First-principles data

r2SCAN+SOC predicts that electrons as charge carriers in ordered MgSn$_{0.5}$Si$_{0.5}$N$_2$ [I-42m] has a maximum S²σ/τ at 300 K of 2.1 ×10¹⁰ W/(m K² s), a maximum S²σ/τ at 600 K of 5.7 ×10¹⁰ W/(m K² s) and a maximum S²σ/τ at 900 K of 10 ×10¹⁰ W/(m K² s).
r2SCAN+SOC gives holes in stephanite (Ag$_5$SbS$_4$) (remark: The undoped crystal's own electrons and holes change the coefficient by 10 μV/K or more up to 10¹⁸ per cm³ at 900 K, and the second set's often at heavier doping and lower temperature too. Those values hang on the gap, and on giving electrons and holes the same relaxation time. r2SCAN usually makes a gap too narrow. HSE06 gives these bands a gap of 1.54 eV) a maximum S²σ/τ at 300 K of 12 ×10¹⁰ W/(m K² s), a maximum S²σ/τ at 600 K of 23 ×10¹⁰ W/(m K² s) and a maximum S²σ/τ at 900 K of 30 ×10¹⁰ W/(m K² s).